First-principles data

[HSE06] nitrogen vacancy (V_N) in the vicinity of the Al2O3/Al0.25Ga0.75N(0001) interface, interface 2: N-polar Al0.25Ga0.75N(000-1) against Al2O3, site 3.5 Å into Al0.25Ga0.75N with 4 Ga neighbours (remark: one site in one model): net spin moment (charge state +1) = 0.00 μB, shortest distance across the vacancy, Ga-Ga (charge state +1) = 3.09 Å
[HSE06] Ga vacancy with added H near the interface of amorphous SiO2 on β-Ga2O3(-201), site 2.5 Å deep in the β-Ga2O3 layer from interface 1 (remark: one site in one model): net spin moment (charge state +2) = 2 μB, length of the H atom's shortest bond, to O (charge state +2) = 0.978 Å, intrinsic atomic orbital (IAO) charge of the H atom (charge state +2) = 0.40 e, largest Hirshfeld spin of one atom, on O (charge state +2) = 1.09 μB
[HSE06] V_Si defect in the near-interface region of SiO2-on-Si0.75Ge0.25(110) with Si0.75Ge0.25 pseudomorphically strained to Si, 6.7 Å from interface 1 on the Si0.75Ge0.25 side, at a site with 2 Ge and 2 Si nearest neighbours (remark: one site in one model): net spin moment (charge state +1) = 1 μB, shortest distance across the vacancy, Si-Ge (charge state +1) = 2.99 Å, largest Hirshfeld spin of one atom, on Si (charge state +1) = 0.48 μB
[HSE06] Ge replacing Zn, plus added H, near the interface of an amorphous HfO2 layer on amorphous InGaZn4O7, d_int = 1.7 Å (in a-InGaZn4O7, from interface #1) (remark: one site in one model): net spin moment (charge state +3) = 0.00 μB
[HSE06] interstitial H near the a-La2O3/a-HfO2 interface, distance to interface 1 = 3.8 Å, in a-HfO2, CN(O) = 1 at q = +1, CN(Hf) = 2 and CN(La) = 2 at q = -1 (remark: one site in one model; its depth differs with its charge): net spin moment (charge state -1) = 0.00 μB, length of the H atom's shortest bond, to Hf (charge state -1) = 2.148 Å, intrinsic atomic orbital (IAO) charge of the H atom (charge state -1) = -0.22 e
[HSE06] an N vacancy near the interface of pseudomorphic Al0.5Ga0.5N on GaN(0001), 4.2 Å into the GaN from interface 1, the Ga face, (0001), of GaN against Al0.5Ga0.5N, at a site bonded to 4 Ga (remark: one site in one model): net spin moment (charge state 0) = 1 μB, shortest distance across the vacancy, Ga-Ga (charge state 0) = 2.93 Å, largest Hirshfeld spin of one atom, on Ga (charge state 0) = 0.15 μB
[HSE06] W on Si's site near the interface of Si4O5N2 on Si(001), 1.4 Å into the amorphous Si4O5N2 from interface 2, at a site bonded to 1 N + 3 O (remark: one site in one model; its rebonding leaves an atom further out short of a bond): net spin moment (charge state -2) = 2 μB, length of the W atom's shortest bond, to O (charge state -2) = 1.903 Å, intrinsic atomic orbital (IAO) charge of the W atom (charge state -2) = 1.31 e, largest Hirshfeld spin of one atom, on W (charge state -2) = 1.42 μB
[HSE06] O-vacancy defect near the Hf0.5Zr0.5O2(100) (orthorhombic)/Al2O3 (amorphous) interface, z = 1.3 Å into a-Al2O3 (z = 0 at interface 1), bonding neighbors: 3 Al (remark: one site in one model): net spin moment (charge state +2) = 0.00 μB, shortest distance across the vacancy, Al-Al (charge state +2) = 3.19 Å
[HSE06] interstitial O near the Si(001)/Si2N2O interface, interface 2, 0.6 Å deep in Si, 2 bonded Si neighbours when charged 0, 2 when charged -2 (remark: one site in one model; the defect moves or rebonds away from this site): net spin moment (charge state 0) = 0.00 μB, length of the O atom's shortest bond, to Si (charge state 0) = 1.624 Å, intrinsic atomic orbital (IAO) charge of the O atom (charge state 0) = -0.91 e
[HSE06] an O vacancy near the interface of HfO2/SiO2 on Si0.75Ge0.25(001) strained to Si, 2.5 Å into the amorphous SiO2 from interface 1, the upper (001) face of Si0.75Ge0.25 against SiO2, at a site bonded to 2 Si (remark: one site in one model): net spin moment (charge state +2) = 0.00 μB, shortest distance across the vacancy, Si-Si (charge state +2) = 4.85 Å
[HSE06] N on O's site near the interface of amorphous HfO2 on amorphous InGa3Zn2O8, 5.5 Å into the amorphous HfO2 from interface 1, at a site bonded to 4 Hf (remark: one site in one model): net spin moment (charge state 0) = 1 μB, length of the N atom's shortest bond, to Hf (charge state 0) = 2.115 Å, intrinsic atomic orbital (IAO) charge of the N atom (charge state 0) = -0.69 e, largest Hirshfeld spin of one atom, on N (charge state 0) = 0.76 μB
[HSE06] O vacancy near the Al2O3/In-terminated InAs(001) interface, 3.2 Å into the amorphous Al2O3 from interface 2, the lower cation-terminated (001) face of InAs against Al2O3, at a site bonded to 3 Al (remark: one site in one model): net spin moment (charge state +2) = 0.00 μB, shortest distance across the vacancy, Al-Al (charge state +2) = 3.07 Å